Q: What does PBEsol give for the band of the bend of OH bonded to Si (mixed with the Si-O stretch of OH bonded to Si; 3 modes per cell) at the reacting site after the step O-H* + O-HfBr3* → (O)2HfBr2* + HBr (earlier: HfBr4 binds at O-H and loses Br as HBr) on amorphous SiO₂ with a surface OH density of 4.1 nm⁻² (1.5 nm² surface cell) (remark: such values missed their lab check in r2SCAN+rVV10; one small patch, and a learned potential made the glass; the product may have lower forms; less sure, as it couples to atoms that were held)?
A: The ω_harm (intensity-weighted mean) is 852 1/cm.